We ran DFT (PBEsol) on CaSnO2 in P4mm and found that its K$_0$ is 34 GPa. When ordered MgGe$_{0.5}$Si$_{0.5}$N$_2$ in Pc, No. 7 is calculated with SevenNet-0 (machine-learned potential), the K$_0$ is 158 GPa. When ordered Ca$_3$Sn$_{0.5}$Ge$_{0.5}$O in Fm$\bar{3}$m, No. 225 is calculated with TPSS, the K$_0$ is 58 GPa. We ran DFT (PBEsol) on ordered CdSe$_{0.75}$S$_{0.25}$ in P$\bar{4}$3m, No. 215 and found that its K$_0$ is 54 GPa.